Computed values

- Pt2SeS in P4/mmm: PBEsol formation energy from the elements -0.01 eV atom⁻¹
- Rb2HCl in P4/mmm: RPA@r2SCAN (remark: doubtful: it includes the strain energy of another functional's geometry) formation energy from the elements -1.23 eV atom⁻¹